Compound & Space group & Case & Functional & Work function [eV] \\
\hline
Al6Ta & - & (101) slab, film thickness ~8 Å, {771}-oriented with respect to the parent cubic axes, Cu in place of the outermost Al & HSEsol & 4.2 \\
Y3Se2 & R-3c, no. 167 & (10-11)-oriented surface, 5.7-Å-thick slab & r2SCAN meta-GGA & 3.0 \\
ZnCo2ScGe2 & P-3m1, no. 164 & (11-20)-oriented surface, 7.9-Å-thick slab & DFT (PBEsol) & 4.5 \\
ordered Ta0.5Nb0.5C & P4/nmm, no. 129 & (1 0 0)-oriented surface, 7.9-Å-thick slab & DFT (PBEsol) & 4.0 \\
PdRh2Ru & R-3m, no. 166 & (11-20)-oriented surface, 6.7-Å-thick slab & r2SCAN meta-GGA & 4.5 \\
AlCo2Ge2 & - & (0001) slab, roughly 9 angstroms thick, using the ordered phase's crystallographic axes, outermost germanium atoms replaced by silicon & SCAN+rVV10 & 5.1 \\
YLa4Mg3 & P4/mmm, no. 123 & (1 1 0)-oriented surface, 13.6-Å-thick slab & vdW-DF-cx & 2.3 \\
Ga5Cu2Ba & Immm, no. 71 & (0 1 0)-oriented surface, 10.6-Å-thick slab & HSE06 hybrid DFT & 4.0 \\
Al2AgCo & P-3m1, no. 164 & (11-20)-oriented surface, 8.5-Å-thick slab & DFT (PBEsol) & 4.3 \\
NiHfAs2 & Pnma & (001) surface, 6.5 Å film & optB88-vdW & 4.9 \\
CoLaGeN & P4/nmm, no. 129 & (1 0 0)-oriented surface, 7.6-Å-thick slab & HSE06 hybrid DFT & 2.8 \\
Cu3AgRu2 & Amm2, no. 38 & (1 1 0)-oriented surface, 4.4-Å-thick slab & r2SCAN+SOC & 4.8 \\
YWB4 & Pbam & (010) surface, 5.8 Å film & r2SCAN meta-GGA & 4.3 \\
Au3Hf2 & I4/mmm, no. 139 & (1 1 0)-oriented surface, 4.9-Å-thick slab & HSE06 hybrid DFT & 4.3 \\
V5Ru6Zn & Cmmm & (010) surface, 18.9 Å film & HSE06 hybrid DFT & 5.0 \\
HfScN & P3m1, no. 156 & (11-20)-oriented surface, 6.4-Å-thick slab & r2SCAN meta-GGA & 3.2 \\